bare In<sub>0.5</sub>Ga<sub>0.5</sub>As (110) substrate, S atom (in F3S, which has no bond to the surface; bonded to 3 F) of reacted SF6 (split into F3S (with no bond to the surface), F (on In), F (on As) and F (on Ga)), at a coverage of 0.69/nm² by r2SCAN ΔSCF on r2SCAN+rVV10 geometries (remark: its lab check passed, but had no case like this; the alloy is an ordered stand-in; other products may be lower; less sure, as electrons probably drifted into a level that the hole pulls down; a charge-transfer final state, so the main line may lie higher; functionals disagree widely) → S 2p3/2 core ionization energy (relative to the vacuum level of the surface with no adsorbate, calibrated using one experimental peak) 174.45 eV
amorphous In-Ga-Zn oxide (In:Ga:Zn = 3:2:1), Ga atom (bonded to 5 O; to 6 O without the defect; 3.80 Å from the defect) at an O vacancy (charge +2; the missing O was bonded to 1 In, 2 Ga and 1 Zn; nearest metals Zn at 2.4 Å, Ga at 2.5 Å, In at 2.8 Å, Ga at 2.9 Å and Ga at 3.5 Å) by HSE06 on r2SCAN geometries (remark: such values missed their lab check; a learned potential made the glass) → ⁷¹Ga NMR quadrupolar coupling parameter C_Q -19.8 MHz
low-density non-crystalline InGaZnO<sub>4</sub> (mass density 4.75 g/cm³), In atom (neighbours O at 2.11, 2.13, 2.20, 2.24, 2.25 and 2.38 Å; nearest metal Ga at 3.04 Å; 3.68 Å from the defect) at interstitial H (charge 0; as a hydroxyl; nearest metals Ga at 2.4 Å, Zn at 2.6 Å, In at 2.7 Å, Ga at 3.2 Å and Zn at 3.2 Å) by HSE06 on r2SCAN geometries (remark: not checked against measurements; a learned potential made the glass; it may ionize in a larger cell; this method's Ga and In couplings were 30 to 70% too small in two measured radicals; the isotropic part lacks core polarization) → a<sub>iso</sub>(¹¹⁵In) 236 MHz, ¹¹⁵In hyperfine coupling tensor principal component (smallest in magnitude) 234 MHz, intermediate-magnitude principal value of the ¹¹⁵In hyperfine tensor 235 MHz, principal value of A(¹¹⁵In) with the largest magnitude 238 MHz
sinoite (Si<sub>2</sub>N<sub>2</sub>O), Co<sub>Si</sub>, charge -2, spin 3/2, about C1 symmetry, nucleus: Si with 1 O at 1.56 Å and 3 N at 1.74 to 1.75 Å, 3.13 Å from the atom with the most spin by PBEsol on HSE06 geometries (remark: the isotropic part lacks core polarization) → isotropic HFCC of ²⁹Si -6.73 MHz, ²⁹Si dipolar hyperfine coupling T (A∥ = a<sub>iso</sub> + 2T) -0.63 MHz
carbon dangling bond (three silicon neighbors) with added fluorine near the interface between SiO<sub>2</sub> and the (11-20) face of 4H-SiC, Δz = 0.9 Å into 4H-SiC from interface 2 by r²SCAN (remark: one site in one model; the site was built around H, so may be tight; a lower structure may be missing; the passivant doesn't stay bonded at the defect; the defect moves or rebonds away from this site; its rebonding leaves an atom further out short of a bond; its depth differs with its charge; not checked against measurements) → BE w.r.t. free F atom (positive = bound, E<sub>F</sub> at 4H-SiC CB edge) 3.74 eV
(101) face of alpha-cristobalite SiO<sub>2</sub> carrying 4.9 hydroxyls per square nanometre as single silanols, Cl atom (in Cl2H2O2W; bonded to W; accepting an H bond from O) of the adsorbed product of the step O-WCl3(OH)* + H2O → O-WCl2(OH)2* + HCl (earlier: WCl5 binds at O-H and loses Cl as HCl, then H2O replaces the grafted group's Cl with OH, releasing HCl), at a coverage of 0.61/nm² by r2SCAN ΔSCF on r2SCAN+rVV10 geometries (remark: its lab check passed, but had no case like this; the product may have lower forms) → Cl 2p3/2 core ionization energy (relative to the vacuum level of the surface with no adsorbate, calibrated using one experimental peak) 204.23 eV
V adatom on free-standing 1L 1H-WS<sub>2</sub> with one top-face S atom exchanged for O by rev-vdW-DF2 on r2SCAN+rVV10 geometries (remark: the same calculation in r2SCAN+rVV10 missed its lab check) → E<sub>sheet</sub> + E<sub>free</sub> atom − E<sub>sheet</sub>+atom at the most stable site 2.32 eV, transition-state energy relative to the isolated atom, for passage through the sheet 0.75 eV, most favorable site energy, adatom on the perfect sheet as reference -0.12 eV, energy at the top of the pass-through path measured from the adatom state on the pristine monolayer 2.96 eV
initially bare tetragonal SrTiO3(001), SrO-ended, after adsorbing 9.9 HBr per nm², removal of one surface atom as H2O(g), 1.21 nm² cell by HSE06//r2SCAN+rVV10 (remark: not checked against measurements; a lower structure may exist; a rebuilt layer, which a real surface needn't reach; an upper bound) → ΔE<sub>rem</sub> (minimum over sites found, any ligands supplied by the surface) 1.45 eV